formula; space group; case; method; remark; result
Si-Si oxidation by ClO⁻(aq) at SiH(OH)-Si (edge of H-passivated Si10 cage, Si(100) cluster model); -; 3 extra explicit H2O, [etchant] = 1 M, multistep oxidation pathway; ωB97M-V/SMD//B3LYP-D4; this method missed its lab check; "relative Gibbs energy of the pre-reactive complex (25 °C, separated reactants as zero) 14.3 kJ/mol; free energy of the Si–O bond-forming transition state TS1 relative to the isolated reactants at 25 °C 37.3 kJ/mol; Gibbs energy of the addition intermediate at 25 °C measured from the isolated reactants 19.8 kJ/mol; Gibbs energy of the second transition state relative to the separated reactants (Si-O forms, Si-Si breaks and O-Cl breaks, 25 °C) 37.1 kJ/mol; ΔG of the product complex vs. separated reactants (25 °C) -464.3 kJ/mol"
bare Si(111), with adatoms and rest atoms (2×2); -; "surface Si atom (bonded to H and 3 Si; 1.1 Å below the adsorbate-free surface's top heavy atom) beside reacted HCl (split into Cl (on Si) and H (on Si)), coverage 0.65 per nm²"; PBEsol ΔSCF on r2SCAN+rVV10 geometries; "the real surface's full reconstruction is left out; other products may be lower"; "Si 2p3/2 binding energy (referenced to the vacuum level of the adsorbate-free surface, calibrated to one measured line) 104.38 eV; Si 2p3/2 chemical shift referenced to the substrate's own Si 2p3/2 line 0.15 eV"
Zn2SnO4 (P4122) doped with 3.1×10^21 cm^-3 F on O sites (6.25% substitution); -; q = 0 dopants repeated periodically, site bonded to 3 Zn and 1 Sn, r2SCAN lattice constants of the undoped host, site point group 1, spin-orbit omitted; r2SCAN; "the same calculation in HSE06 missed its lab check; another form is close in energy, and other methods may prefer it"; "m*_opt (electrons) 0.616 m₀; bare plasma energy 2.63 eV"
Ga3AlP4; P-43m; Ti on Ga's site, an ordered alloy; G₀W₀@r2SCAN + r2SCAN relaxation energies; "less sure for a partly filled d or f shell; not converged with the cell's size; not checked against measurements"; (+/0) CTL above the VBM 1.16 eV
bare Si0.5Ge0.5(100) in the p(2×2) buckled-dimer reconstruction; -; N atom (bonded to 2 C and Hf, and to Si of the surface) of intact adsorbed HfCp(NMe2)3, at a coverage of 0.82/nm²; r2SCAN ΔSCF on r2SCAN+rVV10 geometries; "not checked against measurements; one random arrangement of the alloy; partly dissociated, with a bond stretched by over 18%; at best metastable, as a reacted form is lower"; "core-level N 1s binding-energy shift relative to N bonded to 2 C and Hf in gaseous HfCp(NMe2)3, a mean over 3 such atoms 1.17 eV; ΔBE_initial(N 1s) vs. N bonded to 2 C and Hf in gas-phase HfCp(NMe2)3, 3-atom mean 2.86 eV; final-state (screening) part of the N 1s shift relative to N bonded to 2 C and Hf in gaseous HfCp(NMe2)3, a mean over 3 such atoms -1.69 eV"
cubic BN (F-43m) doped with Zn on 6.25% of the B sites (5.3×10²¹ cm⁻³); -; periodic dopants in charge state q = 0, undoped lattice parameters from r2SCAN, w/o SOC; LAK on r2SCAN geometries; "not checked against measurements; its carriers are neither clearly free nor bound; the valence band edge is ill-defined"; "ΔE on doping of the lowest split VBM level -0.967 eV; Bloch spectral weight of the lowest level of the split VBM 31 %; ΔE on doping of the 2nd-lowest split VBM level 0.567 eV; share of the valence-band-edge spectral weight in the second-lowest split level 59 %"
reaction Ir(EtCp)(cod)* → Ir(EtCp)* + cod* on Ir(211) precovered with 7.7 O per nm²; -; 1.82 nm² cell, cod: 1,5-cyclooctadiene; harmonic transition-state theory on r2SCAN+rVV10//rev-vdW-DF2; "the same calculation in rev-vdW-DF2 missed its lab check on clean surfaces' barriers; any barrier to entering the layer is left out; may be too fast, as any rise to the separated fragments isn't counted"; log10 of the reactive uptake coefficient at 300 °C, excluding site blocking by the layer 0.0
hexagonal lanthana; P-3m1; Al-vacancy pair (AlLa–VO), charge 0, at a 4-fold site of O, C1 but nearly Cs symmetry, local vibrational mode: the highest of 2, mainly a stretch of O-Al; r2SCAN; may lie within the host's longitudinal optical band; "highest single-atom kinetic energy fraction of the mode among 3 O neighbors at 1.85 Å from the defect Al atom 0.41; proportion of the vibrational mode's kinetic energy carried by an O neighbour 1.85 Å away from the Al of the defect (2nd greatest share of 3 such neighbours) 0.26; KE(defect Al)/KE(mode) 0.12; proportion of the vibrational mode's kinetic energy carried by an O neighbour 1.85 Å away from the Al of the defect (3rd greatest share of 3 such neighbours) 0.07"
[Au(C3H4N2)(OH)](aq) + C3H3N2⁻(aq) ⇌ [Au(C3H3N2)2]⁻(aq) + H2O; -; ligand, in any protonation state: imidazole; LC-ωPBE-D3(BJ)/SMD//B3LYP-D4 with no outer waters; "the same calculation in ωB97M-V/SMD missed its lab check; the method's mean absolute error on like measurements is 10.4 log units"; log stability constant (log₁₀ K) at 25 °C 10.6
AlN(10-10) with coadsorbed OH (one on each surface Al) and H (one on each surface N); -; etch step *Al + *OH + HF(g) + NH3(g) → *Al-F + H2O(g) + NH3(g) (HF turning OH into H2O, with NH3 as the proton's relay), cell area 0.93 nm²; r2SCAN+rVV10; the surface is metastable, as it has a lower form; dipole moment change Δμz per cell (z pointing out of the surface, after minus before the step, any volatile product removed) -0.11 e Å
thermal ALD of Ni2Al3 on Al-terminated Ni2Al3(10-11) from Ni(acac)2, then Al(C2H5)3; -; doses: 10 Pa for 2 s then 100 Pa for 10 s, with 5 s purges, acac: acetylacetonate; a mean-field microkinetic model on rev-vdW-DF2 (worse than guessing on published processes); "this model missed its lab check; the precursor already loosens a ligand as it lands; the model has no sink for the precursor's carbon, so any that stays limits growth; no growth of Ni2Al3, with solid C favoured; that may be false, as this functional puts deposition too far uphill"; "net per-cycle Al growth at 300 °C 0.00 atoms/nm²; net per-cycle Ni growth at 300 °C 0.00 atoms/nm²"
bare C54-TiSi2(001); -; "Cl atom (in Cl4W; bonded to W, and to Ti of the surface; one of 4 alike) of reacted WCl5 (split into Cl4W (on Si and Ti) and Cl (on Ti)), coverage 0.64 per nm²"; r2SCAN ΔSCF on r2SCAN+rVV10 geometries; "its lab check passed, but had no case like this; the thin slab distorts; the surface is metastable, as it has a lower form; other products may be lower"; binding energy of the Cl 2p3/2 photoemission line (zero at the Fermi level, calibrated using one measured line) 198.90 eV
amorphous In-Ga-O with In:Ga = 3:1; -; "In atom (with a share of the trapped electrons; neighbours O at 2.14, 2.22, 2.24, 2.24 and 2.26 Å; nearest metal Ga at 3.15 Å; 1.98 Å from the defect) at an O vacancy (charge 0; the missing O was bonded to 3 In and 1 Ga; nearest metals Ga at 1.6 Å, In at 2.0 Å, In at 2.3 Å, In at 2.7 Å and Ga at 3.4 Å)"; r2SCAN; "a learned potential made the glass; it may ionize in a larger cell"; sphere-projected s population difference for the same atom (defective minus defect-free) 0.05
the aqueous oxidation of the Ge-Si bond of GeH(SiH3)(OH)-SiH3 (a cluster model of SiGe) by HO2⁻; -; 3 further explicit waters, etchant at 1 mol/L, multistep oxidation; B3LYP-D4/C-PCM; "this method missed its lab check; ωB97M-V's barriers for Ge and SiGe are far above those from measured etch rates"; Gibbs free energy at 25 °C of the upper point relative to the lower point (points taken from the ωB97M-V barrier) 22.0 kJ/mol
Ga DB (N_3 back-bonds) with added F, SiO2 on polar GaN, near-interface; -; Ga-face GaN(0001)/SiO2, interface no. 1, 0.6 Å on the GaN side; HSE06; "one site in one model; the site was built around H, so may be tight; a lower structure may be missing; not checked against measurements"; Eb (>0 bound) vs. interstitial F at 4.9 Å in GaN, EF = E_VBM(GaN) 3.66 eV
polar o-phase (Pca21) Hf0.5Zr0.5O2 (001) film with 6 layers of metal ions and vacuum on both sides; -; c polar axis, Hf and Zr ordered in alternate planes, 1×2 lateral cell, 2 pairs of OH⁻ (positive face) and H⁺ (negative face), 1 Ca at Hf sites plus 1 O vacancy per 53 Å² cell, dopants in the surface cation layer of the positive face; PBEsol on r2SCAN+rVV10 geometries; "not checked against measurements; includes a lasting rearrangement of the host; sensitive to the arrangement of H"; doping-induced change in the vacuum level difference (positive polar surface minus negative polar surface) 0.78 eV
Pd-doped Σ7 (321)[-111] symmetric tilt grain boundary in fcc Cu; -; solute coverage of one atom per 0.96 nm²; r2SCAN; only its sign was checked against measurements; "solute-induced change in the work of separation per solute atom in the Rice-Wang model, solute staying where cleavage leaves it (negative = embrittling) 0.19 eV; ΔW_sep (solute at its as-cleaved surface site) 0.03 J m-2"
rocksalt-structured MgO/BeO superlattice with (111) interfaces; -; stress-free P21/m phase, 4/2 cation-plane repeat, pseudocubic a ≤ b ≤ c, monodomain, clamped (constant strain) at 0 K; LDA; "not checked against measurements; r2SCAN+rVV10 misses the rise in permittivity seen in real (Be,Mg)O films"; "k value normal to the layers between fields of ±1 MV/cm 7.90; change in cross-plane polarization from 0 to 1 MV/cm 0.61 μC/cm²; stored energy density at an out-of-plane field of 1 MV/cm 0.31 J/cm³"
3C-silicon carbide; F-43m; B-vacancy pair (BC–VC), 3C polytype, charge 0, spin 1/2, about Cs symmetry, nucleus: B with 4 Si at 1.92 to 1.97 Å, part of the defect, 4.62 Å from the atom with the most spin; HSE06; in a test radical the isotropic part was over 25% off the all-electron value; "smallest-magnitude principal value of the ¹¹B hyperfine tensor -0.68 MHz; boron-11 HFC principal value (second largest in magnitude) -2.82 MHz; ¹¹B hyperfine tensor eigenvalue of largest magnitude -2.88 MHz; core contribution to A_iso(¹¹B) -0.36 MHz"
WN; Pm-3m; S trapped at a vacancy of W, S next to 3 W and 3 N, host N displaced off the lattice sites, including the vacancy's formation, S taken from S2 gas, removed W referred to the pure element; r2SCAN; not checked against measurements; "solution energy without ZPE correction 2.72 eV; dissolution energy including zero-point vibrational energy 2.77 eV"
monoclinic zirconium dioxide; -; Al-F pair (AlZr–FO), charge +1, spin 1/2, on the O site with 3 Zr at a mean 2.09 Å, about C1 symmetry, nucleus: Zr with 7 O at 2.03 to 2.32 Å, 2.13 Å from the atom with the most spin; DD-PBE0 on HSE06 geometries; a lower, rearranged state exists; "CQ(⁹¹Zr) -28.5 MHz; spin-up minus spin-down electron count in the atom's Voronoi cell -0.017 electrons"
wurtzite-phase Al0.67Sc0.33N (0001) layer between two grounded Ti-terminated TiN (111) contacts; -; 8 cation planes thick, ordered alloy with zigzag chains of the rarer cation, rock-salt TiN strained to fit the film, single domain, with Al in place of the metal of the electrode's first plane at its top interface, at the bottom electrode; TASK on r2SCAN+rVV10 geometries; "the same calculation in r2SCAN+rVV10 missed its lab check; the electrode is strained by up to 5.6%; an interface reacted; includes any change in the interface's bonding"; ferroelectric modulation of the electron barrier height (polarisation away from minus towards the electrode) -1.14 eV
pre-reactive complex for the protonolysis reaction AlH(CH3)2 + CH3CH2OH → AlH(CH3CH2O)(CH3) + CH4 in the gas phase; -; singlet spin state; PBE0-D3(BJ)//ωB97X-D3(BJ); not checked against measurements; relative enthalpy at 298 K (vs. separated reactants) -84.1 kJ/mol
IrAl(110)/FE-Hf0.5Zr0.5O2(001) (Pca2_1)/IrAl(110) junction at zero bias (short circuit); -; 8 cation layers, ordered cation arrangement, CsCl-type IrAl pseudomorphic to the film, single ferroelectric domain, abrupt junctions, P relative to centrosymmetric cubic fluorite; LDA on r2SCAN+rVV10 geometries; not checked against measurements; internal electric field along the film normal (positive along the polarization) 1.6 MV/cm
monolayer ZrS2 on a polar monolayer of CuInP2Se6; -; √3×√3 on 1×1 cells, rotated by 30°, the polar layer strained to fit, the polar layer's dipole towards ZrS2, which lies on its side with the Cu; optB86b-vdW; "not checked against measurements; rough, as the gap is nearly or fully closed"; "valence band maximum of ZrS2 relative to that of the polar layer -0.998 eV; valence band edge Ev of ZrS2 referenced to the vacuum level beneath the polar layer -6.698 eV; CBO (ZrS2 CBM minus polar-layer CBM) -0.898 eV; ZrS2 CB edge vs. vacuum below the polar layer -5.575 eV"
N2TaTi; I41/amd; Be-on-Ti substitution (BeTi), ordered phase of the alloy; r2SCAN; -; "q_Bader(Be) 1.74 e; Be site moment, m(Be) 0 μ_B; trace of the relaxation volume tensor -1.8 Å³; closest Be-N contact 1.75 Å"
amorphous In-Zn-O with In:Zn = 1:3; -; "Zn atom (bonded to 4 O; 3.24 Å from the defect) (the higher in coupling of 2 such) at an O vacancy with one H 2.2 Å away (charge -1; as H on metal; the missing O was bonded to 1 In and 3 Zn; the metals nearest to the vacant site are Zn at 1.6 Å, In at 1.9 Å, Zn at 2.1 Å, Zn at 2.2 Å and Zn at 3.2 Å)"; LAK on r2SCAN geometries; "such values missed their lab check; a learned potential made the glass; the structure isn't a minimum in HSE06; it may ionize in a larger cell; metals trap two of the electrons, and in HSE06 such forms are almost never as stable as charge +1"; ⁶⁷Zn quadrupolar coupling constant C_Q -18.7 MHz
amorphous In-Ga-O with In:Ga = 1:1; -; "O atom (bonded to 1 In and 2 Ga; 2.04 Å from the defect) at an O vacancy (charge +2; the missing O was bonded to 2 In and 1 Ga; nearest metals In at 2.1 Å, In at 2.7 Å, Ga at 3.0 Å, Ga at 3.0 Å and Ga at 3.2 Å)"; LAK on r2SCAN geometries; "such values missed their lab check; a learned potential made the glass; includes a lasting rearrangement of the glass"; ¹⁷O quadrupolar coupling constant C_Q -4.76 MHz
zircon-type ZrSiO4; -; Al-P pair (AlSi–PSi), charge +1, spin 1/2, about Cs symmetry, nucleus: Al with 4 O at 1.71 to 1.81 Å, part of the defect, 1.81 Å from the atom with the most spin; r2SCAN on HSE06 geometries; the isotropic part lacks core polarization; "isotropic component of the aluminum-27 hyperfine interaction -22.9 MHz; ²⁷Al anisotropic hyperfine constant b (A∥ = a + 2b) 1.11 MHz"
the reaction HCOOH* → HCO* + OH* on Mo(110) precovered with 2.9 (CH3)3CN per nm²; -; 1.75 nm² cell; rev-vdW-DF2; "this method missed its lab check on clean surfaces' barriers; any barrier to entering the layer is left out"; energy of the activated complex relative to the reactant in the gas phase -0.95 eV
InGaZnO4 (amorphous, OH coverage 6.9 nm⁻²); -; reaction O-H* + GaMe3 → O-GaMe2* + CH4 (first ligand exchange), cell area 1.16 nm²; transition-state theory on r2SCAN+rVV10; "this method missed its lab check on barriers; one patch of a glass that a learned potential made"; "common logarithm of the rate coefficient in s⁻¹ for reaction from the adsorbed state at T = 100 °C 5.1; common logarithm of the rate coefficient in s⁻¹ for reaction from the adsorbed state at T = 200 °C 6.6; common logarithm of the rate coefficient in s⁻¹ for reaction from the adsorbed state at T = 300 °C 7.6; common logarithm of the rate coefficient in s⁻¹ for reaction from the adsorbed state at T = 400 °C 8.3"
gaseous BMe2(CH2Ph); -; name: (benzyl)dimethylborane; ωB97M-V//ωB97X-D3(BJ); -; "C 2p character of the orbital vacated on vertical ionization 93 %; r_rms of the orbital vacated on vertical ionisation 2.1 Å"